Computed values

When TiRhSi(100) (space group Pnma) (6.2 Å film) is calculated with DFT (r2SCAN), the average nearest-neighbor distance ⟨d_NN⟩ is 2.382 angstrom, the film thickness (nucleus to nucleus) is 5.429 angstrom and the closest atom–atom distance is 2.328 angstrom.

We ran DFT (LDA) on Y3ScAg2(110) (space group P4/mmm) (10.0 Å film) and found that its density of electronic states g(E) within roughly 0.2 eV on either side of the Fermi level is 1.189 states/eV per atom.

When a neutral Al vacancy in NbCuAl2 (space group P4/mmm) (32-atom cell, from the pure elements) is calculated with PET-OMAD-S (machine-learned potential), the defect formation energy is 2.49 eV.

When Cu2Al (space group P-3m1) is calculated with hybrid DFT (HSE06), the density of electronic states g(E) within roughly 0.2 eV on either side of the Fermi level is 0.182 states/eV per atom.